{"compound": "InGaZnO4 (amorphous)", "system": "Zn atom (with a share of the trapped electrons; neighbours O at 1.98, 2.01 and 2.08 Å; nearest metal In at 2.71 Å; 1.56 Å from the defect) at an O vacancy (charge 0; the missing O was bonded to 3 In and 1 Zn; nearest metals Zn at 1.6 Å, In at 2.0 Å, In at 2.3 Å, In at 2.5 Å and Zn at 3.0 Å)", "method": "r2SCAN ΔSCF", "remark": "not checked against measurements; a learned potential made the glass", "core-level Zn 2p binding-energy shift (relative to its element's mean in the defect-free film) [eV]": 0.07}
{"compound": "In-Zn-O in the amorphous phase (In:Zn at. ratio 2:1)", "system": "Zn atom (neighbours O at 1.92, 2.05, 2.08, 2.10 and 2.11 Å; nearest metal Zn at 2.97 Å), quenched, defect-free, sample ID 1", "method": "r2SCAN ΔSCF", "remark": "not checked against measurements; a learned potential made the glass", "core-level Zn 2p binding-energy shift (relative to its element's mean in the defect-free film) [eV]": -0.55}
{"compound": "non-crystalline In–Ga–Zn oxide with [In]:[Ga]:[Zn] = 4:1:1", "system": "Zn atom (neighbours O at 1.91, 2.02, 2.16 and 2.16 Å; H at 1.73 Å; nearest metal In at 2.98 Å; 1.73 Å from the defect) at an O vacancy holding one H (charge -1; as H on metal; the missing O was bonded to 2 In, 1 Ga and 1 Zn; nearest metals Zn at 1.8 Å, In at 1.8 Å, Zn at 2.5 Å, In at 2.7 Å and In at 3.5 Å)", "method": "HSE06 ΔSCF on r2SCAN geometries", "remark": "not checked against measurements; a learned potential made the glass; it may ionize in a larger cell; metals trap two of the electrons, and in HSE06 such forms are almost never as stable as charge +1; without the cell's charged background, about 0.2 eV higher per unit of positive charge", "core-level Zn 2p binding-energy shift (relative to its element's mean in the defect-free film) [eV]": -0.04}
{"compound": "Ga-Zn-O in the amorphous phase (Ga:Zn at. ratio 1:5)", "system": "Zn atom (neighbours O at 1.84, 1.90 and 1.92 Å; nearest metal Zn at 2.97 Å), quenched, defect-free, sample ID 2", "method": "LAK ΔSCF on r2SCAN geometries", "remark": "not checked against measurements; a learned potential made the glass", "core-level Zn 2p binding-energy shift (relative to its element's mean in the defect-free film) [eV]": 0.41}